r²SCAN+rVV10 run on α-cristobalite SiO2(101) with 4.9 single silanols per nm², band of the C-C stretch of CH bonded to two C and Hf (mixed with the bend of CH bonded to two C and Hf; the 2nd highest in wavenumber of 3 such; 6 modes per cell) at the reacting site after the step O-H* + Hf(MeCp)2Me(OMe) → O-Hf(MeCp)2Me* + MeOH, 1.6 nm² cell (remark: the product may have lower forms) finished: avg. bond length (stretching bonds) = 1.416 Å, Cartesian IFC between the bonded atoms in the bond direction = 28.9 eV/Å², contribution of the assigned motion to the band = 62 %